Calculated properties

amorphous InGaZnO4 of low density (5.24 g/cm³), O atom (bonded to 1 In, 1 Ga and 2 Zn at 1.90 to 2.15 Å), defect-free, quenched sample 4 | HSE06 on r2SCAN geometries (remark: such values missed their lab check; a learned potential made the glass) | quadrupole coupling C_Q of ¹⁷O: -2.54 MHz
amorphous phase of In-Ga-Zn-O with 1:1:2 cation stoichiometry, O atom (bonded to 2 In and 1 Ga at 1.81 to 2.10 Å), defect-free, quenched sample 6 | r2SCAN (remark: such values missed their lab check; a learned potential made the glass) | quadrupole coupling C_Q of ¹⁷O: 4.40 MHz | field-gradient asymmetry η: 0.70
amorphous phase of In-Ga-Zn-O with 5:1:6 cation stoichiometry, O atom (bonded to 2 In and 1 Ga; 3.87 Å from the defect) at interstitial H (charge +1; as a hydroxyl; nearest metals Zn at 2.4 Å, Zn at 2.5 Å, In at 2.5 Å, Zn at 2.5 Å and Ga at 2.6 Å) | r2SCAN (remark: such values missed their lab check; a learned potential made the glass) | quadrupole coupling C_Q of ¹⁷O: 4.61 MHz | field-gradient asymmetry η: 0.17